PBEsol run on C1 Mo1 Si1 W1 (P3m1), neutral missing carbon atom, 36-atom supercell, referenced to the pure elements finished: defect formation energy = 1.77 eV
PBE run on Ba1 Cd2 Sb2 (P-3m1), neutral missing barium atom, 30 atoms per supercell finished: mean outward shift of the defect site's first shell of neighbours = -0.051 Å, largest shift of a host atom = 0.080 Å
r2SCAN run on ordered Ga1.5Al0.5O3 (R3), mercury at the gallium position (site 1 of 3), 1/12 substitution finished: lattice constant a = 4.982 Å, lattice constant c = 13.39 Å, mean distance from the doped site to its 6 nearest neighbours = 2.232 Å, change in volume per atom = 2.685 %
MACE-MPA-0 (machine-learned potential) run on ordered PbS0.2Se0.4Te0.4 (R3m) finished: lowest optical phonon at the zone centre (negative if imaginary) = 21.14 cm⁻¹
r2SCAN+rVV10 run on C2 Ta1 V1 (P-6) finished: density of states within about 0.4 eV of the Fermi level = 0.444 states/eV per atom
PBE run on CoP2 (P21/c), (010) surface, 11.1 Å film finished: surface energy = 1.62 J/m2
HSE06@PBE run on Hg1 S1 (P3_221) finished: theoretical widest gap near the Fermi level = 2.720 eV, theoretical gap between filled and empty levels = 2.720 eV; vs measured: band gap = 2.0 eV (hexagonal, 300 K)
PBE run on Ge1 Hg2 Li4 Mg1 (R3m), neutral missing lithium atom (next to 3 Ge, 4 Hg, 4 Li and 3 Mg), 32 atoms per supercell finished: density of states within about 0.4 eV of the Fermi level = 0.266 states/eV per atom
PBE+D3(BJ) run on Sb1 Sc1 Se2 Te1 (R3m), 2D sheet, 1L finished: mean distance to the nearest neighbour = 2.800 Å, height between the outermost atoms = 6.679 Å, lattice constant a = 4.005 Å
WC run on WN (P63mc), (10-10) surface, 10.0 Å film finished: work function = 5.02 eV; vs measured: WN (phase not stated): work function = 5 eV (capacitor top electrode material)
optB88-vdW run on ordered MoS1.5Se0.5 (P2_1/m), 2D sheet, 1L finished: hole mass (harmonic mean over directions) = 2.894 m_e
PBE run on As2 Ga1 In2 Sb1 (P3m1), (11-20)-oriented surface, slab thickness = 4.3 Å (remark: doubtful: it includes the strain energy of another functional's geometry) finished: surface energy = 0.27 J/m2